Simulation summary

At the HSE06 + SOC level, CB electrons in monoclinic BaSnV$_2$O$_8$ (space group C2/m, monoclinic) shows a S at carrier concentration 1e+18 cm⁻³ and T = 900 K of -789 μV/K, a S at carrier concentration 1e+19 cm⁻³ and T = 900 K of -590 μV/K, a S at carrier concentration 1e+20 cm⁻³ and T = 900 K of -392 μV/K and a S at carrier concentration 1e+21 cm⁻³ and T = 900 K of -189 μV/K. At the HSE06 + SOC level, CB electrons in monoclinic IrP$_2$ (space group P2$_1$/c, monoclinic) shows a S at carrier concentration 1e+18 cm⁻³ and T = 600 K of -576 μV/K, a S at carrier concentration 1e+19 cm⁻³ and T = 600 K of -379 μV/K, a S at carrier concentration 1e+20 cm⁻³ and T = 600 K of -192 μV/K and a S at carrier concentration 1e+21 cm⁻³ and T = 600 K of -67 μV/K. According to HSE06 + SOC, mobile holes (h⁺) in orthorhombic RbNaMgP$_2$O$_7$ (space group Cmc2$_1$, orthorhombic) has a S at carrier concentration 1e+18 cm⁻³ and T = 900 K of 797 μV/K, a S at carrier concentration 1e+19 cm⁻³ and T = 900 K of 599 μV/K, a S at carrier concentration 1e+20 cm⁻³ and T = 900 K of 400 μV/K and a S at carrier concentration 1e+21 cm⁻³ and T = 900 K of 198 μV/K. According to r2SCAN + SOC, CB electrons in triclinic MgGaAlTe$_3$Se (space group P1, triclinic) has a max. power factor/τ (Seebeck magnitude ≥ 100 μV/K, T = 300 K) of 2.8 ×10¹⁰ W/(m K² s) and a max. power factor/τ (Seebeck magnitude ≥ 100 μV/K, T = 600 K) of 13 ×10¹⁰ W/(m K² s).